DFT results

According to DFT (r2SCAN), antimony replacing lead (site 2 of 4) in ordered MgPb2S2.5Se0.5 (P3m1) (1/12 substitution) has an a-axis length of 4.002 Å, a c-axis length of 20.57 Å, a mean dopant-site bond length (CN = 6) of 2.875 Å and an atomic volume change ΔΩ/Ω0 of -0.888 %.
At the DFT (r2SCAN) level, CeAl3 (Pm-3m) shows an a-axis length of 4.321 Å, a crystallographic density Dx of 4.550 g/cm^3, a nearest-neighbor distance averaged over all atoms of 3.055 Å and a smallest interatomic separation of 3.055 Å. In experiments on CeAl3 (P63/mmc), the density is 4.297 g/cm³ (X-ray density).
At the PBE+D3(BJ) level, 1T-Te2V shows an a-axis length of 3.570 Å, a c-axis length of 6.332 Å, a crystallographic density Dx of 7.273 g/cm^3, a nearest-neighbor distance averaged over all atoms of 2.673 Å and an average spacing between adjacent layers of 6.332 Å. When it is measured, a = 3.689, c = 6.405 Å (CdI2 type).
According to DFT-PBE, BrCl2K3 (P-3m1) has an a-axis length of 5.468 Å and a c-axis length of 6.937 Å.
At the DFT-PBEsol level, a sheet of Sc2SeTe2 shows an a-axis length of 4.008 Å, a cell length b of 6.931 Å, a nearest-neighbor distance averaged over all atoms of 2.765 Å, a vertical distance between the top and bottom atoms of 6.650 Å and an average distance from Te to its 3 nearest neighbors of 2.900 Å.
At the DFT (r2SCAN) level, CNZr2 (P4/mmm) shows an a-axis length of 3.289 Å and a c-axis length of 4.642 Å.
According to DFT-PBEsol, Ba2CuHgO4 (P4/mmm) has an a-axis length of 3.865 Å and a c-axis length of 9.574 Å. In experiments on it, a = 3.883, c = 9.536 Å (1201, powder XRD).
At the PBE+D3(BJ) level, ordered GaTe0.5Se0.5 (R3m) shows an a-axis length of 3.939 Å, a c-axis length of 24.30 Å, a crystallographic density Dx of 5.278 g/cm^3, a nearest-neighbor distance averaged over all atoms of 2.517 Å and an average spacing between adjacent layers of 8.100 Å.